P42/nmc-phase HfO2 (tetragonal), epitaxially strained to the (111) plane of the polar phase at +1% biaxial strain, in its own lowest-energy orientation by HSE06 on r²SCAN+rVV10 geometries (remark: the same calculation in r2SCAN+rVV10 missed its lab check) => energy above the polar Pca2_1 film 76.3 meV per formula unit